Computed values

Task: estimate the r²SCAN ΔSCF on r²SCAN+rVV10 geometries result for a surface Ni atom (bonded to 4 Si, and to C of the adsorbate; 0.2 Å above the adsorbate-free surface's top heavy atom) beside intact adsorbed Mo(CO)6 on clean NiSi(010) surface (indexed in Pnma with b as the shortest axis) (coverage = 0.89/nm2) (remark: its lab check passed, but had no case like this; the thin slab distorts; the surface is metastable, as it has a lower form; at best metastable, as a reacted form is lower; a bond of the surface opens).
Answer: ΔEB(Ni 2p3/2) relative to the substrate line -0.04 eV, initial-state part of BE(Ni 2p3/2) − BE(substrate Ni 2p3/2) -0.03 eV and final-state relaxation term in BE(Ni 2p3/2) − BE(substrate Ni 2p3/2) -0.01 eV